First-principles data

formula, space group, case, method, remark, result
monoclinic hafnium oxide, "P2_1/c, monoclinic", "S–Lu complex (SO–LuHf), charge +3, on the O site with 3 Hf at 2.04 to 2.14 Å, atom: Lu with 6 O at 2.08 to 2.33 Å and 1 S at 2.79 Å, part of the defect", r2SCAN ΔSCF, "such values missed their lab check, which had only other elements", "Lu 4d XPS chemical shift vs. Lu on the Hf site (q = -1) 1.49 eV; Lu 4d BE shift due to initial-state effects, relative to the Lu-on-Hf defect at q = -1 1.59 eV; final-state screening term in ΔEB(Lu 4d) relative to Lu_Hf(q = -1) -0.10 eV"
Al(CH3CH(CH2)CH3)I adsorbed on Al-terminated D023-ZrAl3(110), -, -, RPBE//rev-vdW-DF2, the same calculation in rev-vdW-DF2 missed its lab check, "formation energy relative to Al(s), CH4(g), HI(g) and H2(g) 1.47 eV"
"SiF3–OSi(OH)3 + H3O⁺(aq) (Si–O acid hydrolysis, SiO2 cluster model)", -, "4 further explicit waters, etchant at 1 mol/L, associative path", ωB97M-V/C-PCM//B3LYP-D4, "this method missed its lab check; the change with temperature is unreliable; probably too high, as the hydronium must stay beside the bond", lg(k/s⁻¹) per bond from Eyring theory at 80 °C and c(etchant) = 1 mol/L 1.0; lg(k/s⁻¹) per bond from Eyring theory at 160 °C and c(etchant) = 1 mol/L 1.0
amorphous In-Ga oxide (In:Ga = 1:2), -, "O atom (bonded to 1 In and 2 Ga at 1.85 to 2.13 Å) (the highest in coupling of 3 such), defect-free, quenched sample 8", DFT-r2SCAN, such values missed their lab check; a learned potential made the glass, NQCC C_Q for ¹⁷O 5.98 MHz; asymmetry ηQ of the quadrupole coupling tensor 0.39
a-In–Ga–Zn–O with cation ratio In:Ga:Zn = 2:1:3, -, "In atom (bonded to 6 O; 3.73 Å from the defect) at interstitial H (charge +1; as a hydroxyl; nearest metals Ga at 2.4 Å, In at 2.5 Å, Zn at 2.6 Å, Zn at 2.7 Å and In at 3.2 Å)", DFT-r2SCAN, "not checked against measurements; a learned potential made the glass; includes a lasting rearrangement of the glass; without the cell's charged background, about 0.2 eV higher per unit of positive charge; with the core hole its sign may differ", "In 1s binding energy shift without final-state effects, relative to the In average in the defect-free film -0.22 eV; In 1s binding energy shift in the initial-state approximation, relative to the same atom without the defect 0.00 eV"
a-In–Ga–Zn–O with cation ratio In:Ga:Zn = 5:1:3, -, "In atom (bonded to 5 O and 1 H; to 5 O without the defect; 1.96 Å from the defect) at interstitial H (charge -1; as H on metal; nearest metals In at 2.0 Å, In at 2.0 Å, Zn at 2.6 Å, Zn at 3.0 Å and Ga at 3.2 Å)", DFT-r2SCAN, "not checked against measurements; a learned potential made the glass; usually not the lowest form at this charge; without the cell's charged background, about 0.2 eV higher per unit of positive charge; with the core hole its sign may differ", "In 1s binding energy shift without final-state effects, relative to the In average in the defect-free film -0.20 eV; In 1s binding energy shift in the initial-state approximation, relative to the same atom without the defect -0.07 eV"
Hf(N(CH3)2)4 adsorbed on Si-terminated HfSi(210) (axes b < c < a), -, -, detailed balance with unit sticking on rev-vdW-DF2, this method missed its lab check on binding energies, log10 k_des(200 °C) in s⁻¹ -5.1; log10 k_des(300 °C) in s⁻¹ -0.1; log10 k_des(400 °C) in s⁻¹ 3.4
amorphous phase of InGaZnO4 (3 K/ps quench), -, "O atom (bonded to 2 In and 1 Zn; 1.56 Å from the defect) at an O vacancy holding two H (charge +2; as one H on metal and a hydroxyl; the missing O was bonded to 2 In and 2 Zn; nearest metals In at 2.1 Å, In at 2.1 Å, Zn at 2.2 Å, Zn at 2.5 Å and Ga at 3.4 Å)", DFT-r2SCAN, such values missed their lab check; a learned potential made the glass, NQCC C_Q for ¹⁷O 4.02 MHz; asymmetry ηQ of the quadrupole coupling tensor 0.60
amorphous In-Ga-O with In:Ga = 3:1, -, "In atom (neighbours O at 2.03, 2.05, 2.15 and 2.21 Å; nearest metal Ga at 3.12 Å; 2.26 Å from the defect) at an O vacancy (charge +1; the missing O was bonded to 2 In and 1 Ga; nearest metals Ga at 1.7 Å, In at 2.3 Å, In at 2.4 Å, In at 3.1 Å and Ga at 3.5 Å)", DFT-r2SCAN, not checked against measurements; a learned potential made the glass; this method's Ga and In couplings were 30 to 70% too small in two measured radicals; the isotropic part lacks core polarization; this form is never the stable one in HSE06, isotropic hyperfine constant A_iso of ¹¹⁵In 59.5 MHz; weakest principal hyperfine coupling to the indium-115 nucleus 48.1 MHz; intermediate-magnitude principal value of the ¹¹⁵In hyperfine tensor 52.9 MHz; strongest principal hyperfine coupling to the indium-115 nucleus 77.4 MHz
amorphous In-Ga-Zn oxide (In:Ga:Zn = 2:3:1), -, "In atom (bonded to 4 O; to 5 O without the defect; 2.25 Å from the defect) at an O vacancy (charge +2; the missing O was bonded to 4 In; nearest metals In at 2.0 Å, In at 2.3 Å, In at 2.3 Å, In at 2.4 Å and Ga at 3.8 Å)", HSE06 on r2SCAN geometries, "such values missed their lab check, which had only other elements; a learned potential made the glass; includes a lasting rearrangement of the glass", ¹¹⁵In nuclear quadrupole coupling constant (C_Q) -279 MHz
α-cristobalite SiO2(101) surface with 4.9 single silanol groups/nm², -, "reaction O-SiH2I* + O → O-SiHI* + OH (hydrogen abstraction by a radical; following O-H* + SiH2I2 → O-SiH2I* + HI; the grafted Si is bonded to one O of the surface), 1.63 nm² cell", HSE06-D3(BJ)//r2SCAN+rVV10, not checked against measurements; a spin crossing wasn't calculated; a structure isn't fully relaxed; no saddle was found, "effective activation barrier E_eff (maximum height of any state above any preceding state, desorption included) 0.34 eV"
clean 2×1-reconstructed Si(001) surface, -, "band of the Si-O stretch of OH bonded to Si (mixed with the motion of the slab's own bonds; bend of OH bonded to Si; one mode per cell) at the reacting site after the step H2O(g) → OH* + H* (at the two atoms of one dimer (bare Si and bare Si)), 2.4 nm² cell", rev-vdW-DF2, not checked against measurements; the product may have lower forms, IR intensity per cell with the field normal to the surface 5.6 km/mol
4H-silicon carbide, -, "Ti–Sc complex (TiSi–ScSi), 4H polytype, charge 0, spin 1/2, on the quasi-cubic site of Si and the quasi-cubic site of Si, about C1 symmetry, nucleus: Si with 4 C at 1.87 to 1.88 Å, 1.87 Å from the atom with the most spin", r2SCAN on HSE06 geometries, the isotropic part lacks core polarization, isotropic hyperfine interaction with the ²⁹Si nucleus 25.9 MHz; anisotropic ²⁹Si hyperfine constant b (A∥ = a + 2b) 0.98 MHz
the reaction CHCHCHC* + O* → CCHCHC* + OH* on Rh(100), -, -, rev-vdW-DF2, not checked against measurements, "reaction energy E_rxn, non-interacting separate adsorbates -0.44 eV"
"rock salt-type Al0.75Sc0.25N:Mg,Zr (8.33% Mg, 8.33% Zr, relative to all cations)", -, "stress-free, one quasi-random Al28Sc12Zr4Mg4N48 cell", DFT-r2SCAN, the same calculation in r2SCAN+rVV10 missed its lab check, energy relative to the wurtzite phase 104.9 meV per formula unit
BN (boron nitride), "F-43m, cubic", "S–C complex (SN–CN), charge +1, spin 1/2, about Cs symmetry, nucleus: B with 2 N at 1.52 Å, 1 C at 1.57 Å and 1 S at 1.81 Å, 1.57 Å from the atom with the most spin", DFT-HSE06, in a test radical the isotropic part was over 25% off the all-electron value, isotropic hyperfine parameter a for ¹¹B 16.0 MHz; ¹¹B anisotropic hyperfine constant b (A∥ = a + 2b) 5.74 MHz
solid In2(C8H18As)2(Et)4 (C8H18As has SMILES CC(C)(C)[As-]C(C)(C)C), -, "molecular crystal, space group P2/c, 2 formula units per primitive cell", r2SCAN+rVV10//rev-vdW-DF2, the same calculation in rev-vdW-DF2 missed its lab check on differences between like compounds; melting and decomposition are ignored, log10 of the vapor pressure in Pa at 25 °C -9.1; log10 of the vapor pressure in Pa at 150 °C -0.9; log10 of the vapor pressure in Pa at 200 °C 1.1; log10 of the vapor pressure in Pa at 250 °C 2.8; sublimation temperature at 1 Torr vapor pressure 502 K
Al2SiO5 (amorphous), -, "reaction Si-O + HCl → Si-Cl + H-O of one molecule with one Si-O bond, at one 1.61 Å bond picked as typical, with the attacked Si bonded to 4 O, and the leaving O to 2 Si at an angle of 144° to the bond", PBE0-D3(BJ) on r2SCAN+rVV10 geometries, a learned potential made the glass, "calculated band gap Eg at Γ of the pristine host (no molecule present) 6.62 eV; calculated reactant-state energy gap of the cell at the Gamma point (molecule alongside) 6.11 eV; calculated transition-state band gap at Γ 6.41 eV; calculated band gap Eg of the simulation cell (Γ point, product) 6.49 eV"
six-coordinate site of α-AlF3(01-12), -, "reaction Al(NH2)3* → Al vacancy + Al(NH2)3(g) at a top Al atom (originally bonded to 6 F), 1.92 nm² cell", r2SCAN+rVV10, not checked against measurements, energy to desorb the etch product 6.90 eV
wurtzite GaN with Be on 4.17% of the cation sites and Sn on 4.17% of the cation sites, -, "stress-free, one quasi-random Ga44Be2Sn2N48 cell, uniform polarization reversal through the layered hexagonal structure", r2SCAN+rVV10, not checked against measurements, "ΔEsw (switching barrier) 465.3 meV per formula unit; energy of the switched state referenced to the as-built state, dopants staying on the same sites 0.0 meV per formula unit; switched charge density along c divided by two (Ps) 134.1 μC/cm2"
V_Ga near the interface of pseudomorphic Al0.5Ga0.5N on GaN(0001), -, "4.2 Å into the GaN from interface 2, the N face, (000-1), of GaN against Al0.5Ga0.5N, at a site bonded to 4 N", HISS, one site in one model; shallow levels aren't counted; the defect moves or rebonds away from this site; a broken-symmetry spin state, "equilibrium trap charge state with the Fermi level at Ev of GaN 4 e; q(EF = E_CBM), GaN -3 e"
wurtzite ZnO(10-10) bearing 11.9 F per nm² after fluorination, -, "O atom (bonded to H and C, and to Zn of the surface; donating an H bond to O) of intact adsorbed MeOH, coverage 0.75 per nm²", r2SCAN ΔSCF on r2SCAN+rVV10 geometries, "not checked against measurements; the surface is metastable, as it has a lower form", O 1s core-level shift relative to O bonded to H and C in gas-phase methanol -0.09 eV; initial-state part of the O 1s shift (relative to O bonded to H and C in gaseous MeOH) 2.04 eV; final-state (screening) part of the O 1s shift (relative to O bonded to H and C in gaseous MeOH) -2.13 eV
amorphous In-Ga oxide (In:Ga = 2:1), -, "In atom (bonded to 6 O at 2.11 to 2.25 Å), defect-free, quenched sample 6", DFT-r2SCAN, "such values missed their lab check, which had only other elements; a learned potential made the glass", ¹¹⁵In nuclear quadrupole coupling constant (C_Q) 42 MHz; asymmetry ηQ of the quadrupole coupling tensor 0.53
HCOO* on Ir(211) with C5H5 preadsorbed at 1.6 nm⁻², -, 1.82 nm² cell, rev-vdW-DF2, this method missed its lab check on clean surfaces; the clean surface's cell may differ in width, change in E_ads with respect to the pristine surface (positive = less strongly bound) 0.03 eV
clean (-111) face of ZrO2 in the monoclinic phase, -, "Zr atom (bonded to 4 N, and to 2 O of the surface) of intact adsorbed Zr(NEtMe)4, coverage 0.75 per nm²", r2SCAN ΔSCF on r2SCAN+rVV10 geometries, "its lab check passed, but had no case like this; less sure for a transition metal in a compound", ΔBE(Zr 3d5/2) vs. the substrate peak -1.05 eV; Zr 3d5/2 initial-state shift vs. the substrate line -0.93 eV; final-state (screening) contribution to the Zr 3d5/2 binding energy shift from the substrate line -0.12 eV
Ca2Pt2Cd, Immm, "(100) top surface, current along [010], single crystal with fully diffuse surfaces", r2SCAN + a Boltzmann size-effect model, not checked against measurements; its bulk resistivity comes from a calculation that missed its lab check, "ρ_film (5 nm, 295 K) 20.0 μΩ-cm; ρ_film (10 nm, 295 K) 15.7 μΩ-cm; ρ_film (20 nm, 295 K) 13.2 μΩ-cm"
reaction Al(CH3)2* + RuF5* → Al(CH3)2F* + RuF4* on the Al/Ru-terminated RuAl(110) surface, -, -, rev-vdW-DF2, this method missed its lab check, reaction barrier referenced to the separately adsorbed reactants 0.20 eV
"a single Y adatom on diamond(111), with one H on each top C atom", -, -, DFT-PBEsol, the same calculation in r2SCAN+rVV10 missed its lab check on barriers, adatom migration barrier for hopping in the most favourable direction 0.002 eV
amorphous In-Ga oxide (In:Ga = 1:5), -, "Ga atom (bonded to 5 O at 1.89 to 1.97 Å), defect-free, quenched sample 4", HSE06 on r2SCAN geometries, such values missed their lab check; a learned potential made the glass, C_Q (e²qQ/h) of ⁷¹Ga 20.3 MHz
wurtzite CdSe (P63mc) with In on 1.39% of the Cd sites (2.4×10²⁰ cm⁻³), -, "periodic array of neutral dopants, at the undoped r2SCAN+rVV10 lattice, no spin-orbit coupling", LAK on r2SCAN geometries, the same calculation in HSE06 missed its lab check, "shift of the absorption onset to higher energy on filling the rigid bands of the undoped host with as many electrons 0.829 eV; electron optical mass (pristine host, rigid-band model, same carrier concentration) 0.269 m0; unscreened plasma energy of the undoped host in the rigid-band approximation at the same electron concentration 1.12 eV"
"P-doped ZnSe (F-43m, 6.9×10²⁰ cm⁻³, 3.12% of Se sites substituted)", -, "periodic array of neutral dopants, at the undoped r2SCAN lattice, no spin-orbit coupling", HSE06 on r2SCAN geometries, not checked against measurements, εv − εF 0.127 eV; E_CBM − EF 2.432 eV
(110) surface of CuCl, -, "ligand transfer Cl* + HBr → Br* + HCl, which hands Br to a top Cu atom (originally bonded to 3 Cl), 1.60 nm² cell", transition-state theory on r2SCAN+rVV10, "this method missed its lab check on barriers; a lower path may exist; the whole slab distorted, so it may not be the real surface", "lg(r/s⁻¹) per free surface site at 150 °C, starting from the gas at a pressure of 1 Torr 2.1; lg(r/s⁻¹) per free surface site at 250 °C, starting from the gas at a pressure of 1 Torr 2.1; lg(r/s⁻¹) per free surface site at 350 °C, starting from the gas at a pressure of 1 Torr 2.1; log10 of the rate constant (s⁻¹) from the adsorbed state at 150 °C 7.8; log10 of the rate constant (s⁻¹) from the adsorbed state at 250 °C 8.6; log10 of the rate constant (s⁻¹) from the adsorbed state at 350 °C 9.1"